Computed values

ωB97X-D3(BJ) predicts that gaseous In(SiH3) has a μ of 1.72 D. scalar-relativistic r2SCAN gives an isolated pair of neutral Co and Sr atoms (lowest electronic state found, positive if the Sr end is positive) an electric dipole moment at an internuclear distance of 0.6 Å of 0.08 D, an electric dipole moment at an internuclear distance of 0.7 Å of 0.46 D, an electric dipole moment at an internuclear distance of 0.8 Å of 0.37 D, an electric dipole moment at an internuclear distance of 0.9 Å of 1.72 D, an electric dipole moment at an internuclear distance of 1 Å of 2.80 D and an electric dipole moment at an internuclear distance of 1.1 Å of 3.49 D. ωB97M-V without VV10//ωB97X-D3(BJ) predicts that gaseous CHFBr (name: bromofluoromethyl radical) has a dipole moment μ of 1.09 D. PBE0-D3(BJ) predicts that gaseous SiH(OMe)3 has a μ of 1.27 D, a HOMO eigenvalue of -8.22 eV, a calculated H-L gap of 8.08 eV, a ZPE of 360.3 kJ mol⁻¹, an entropy at 298 K and standard pressure of 430 J/(mol K) and an ω of the strongest IR band (harmonic) of 1148 1/cm. scalar-relativistic r2SCAN gives an isolated neutral Ir–Au atom pair (lowest electronic state found, positive if the Au end is positive) an electric dipole moment at an internuclear distance of 0.45 Å of 0.12 D, an electric dipole moment at an internuclear distance of 0.5 Å of -0.72 D, an electric dipole moment at an internuclear distance of 0.6 Å of -0.42 D, an electric dipole moment at an internuclear distance of 0.7 Å of -0.56 D, an electric dipole moment at an internuclear distance of 0.8 Å of -1.36 D and an electric dipole moment at an internuclear distance of 0.9 Å of 1.14 D. ωB97X-D3(BJ) gives gaseous RuO3(OSi(OSiH3)3)(NH2) (remark: a species has a lower, rearranged form) a μ of 2.51 D. ωB97M-V without VV10//ωB97X-D3(BJ) predicts that gaseous AuMe(CNMe) (name: methyl(methyl isocyanide)gold) has a dipole moment μ of 7.62 D. ωB97M-V without VV10//ωB97X-D3(BJ) predicts that gaseous SbHMe (name: hydrido(methyl)antimony) has a dipole moment μ of 0.72 D. scalar-relativistic r2SCAN gives an isolated pair of neutral Lu and Bi atoms (lowest electronic state found, positive if the Bi end is positive) an electric dipole moment at an internuclear distance of 0.45 Å of -2.53 D, an electric dipole moment at an internuclear distance of 0.5 Å of -2.18 D, an electric dipole moment at an internuclear distance of 0.6 Å of -5.63 D, an electric dipole moment at an internuclear distance of 0.7 Å of -5.79 D, an electric dipole moment at an internuclear distance of 0.8 Å of -5.20 D and an electric dipole moment at an internuclear distance of 0.9 Å of -5.13 D. PBE0-D3(BJ) gives gaseous Hf(nBu)(NMe2)3 a μ of 1.32 D, a HOMO eigenvalue of -6.00 eV, a calculated H-L gap of 5.71 eV, a ZPE of 956.5 kJ mol⁻¹, an entropy at 298 K and standard pressure of 653 J/(mol K) and an ω of the strongest IR band (harmonic) of 2968 1/cm. PBE0-D3(BJ) gives gaseous BMe2(CH2SiMe3) a μ of 0.40 D, a HOMO eigenvalue of -7.90 eV, a calculated H-L gap of 7.60 eV, a ZPE of 565.3 kJ mol⁻¹, an entropy at 298 K and standard pressure of 478 J/(mol K) and an ω of the strongest IR band (harmonic) of 1204 1/cm. ωB97M-V without VV10//ωB97X-D3(BJ) predicts that gaseous SiF(OH) (name: fluoro(hydroxo)silicon) has a dipole moment μ of 0.75 D. ωB97M-V without VV10//ωB97X-D3(BJ) gives gaseous Hf(CH2Ph)Cl3 (name: (benzyl)trichlorohafnium) a dipole moment μ of 3.78 D. ωB97M-V without VV10//ωB97X-D3(BJ) predicts that gaseous HfCpBr2 (name: dibromo(cyclopentadienyl)hafnium) has a dipole moment μ of 3.59 D. scalar-relativistic r2SCAN gives an isolated neutral Na–S atom pair (lowest electronic state found, positive if the S end is positive) an electric dipole moment at an internuclear distance of 1.5 Å of -5.54 D, an electric dipole moment at an internuclear distance of 1.6 Å of -5.91 D, an electric dipole moment at an internuclear distance of 1.8 Å of -6.45 D, an electric dipole moment at an internuclear distance of 2 Å of -6.96 D and an electric dipole moment at an internuclear distance of 2.2 Å of -7.57 D. PBE0-D3(BJ) gives gaseous Nb(vinyl)Cl4 a μ of 1.68 D, a HOMO eigenvalue of -8.33 eV, a calculated H-L gap of 4.52 eV, a ZPE of 123.2 kJ mol⁻¹, an entropy at 298 K and standard pressure of 439 J/(mol K) and an ω of the strongest IR band (harmonic) of 399 1/cm.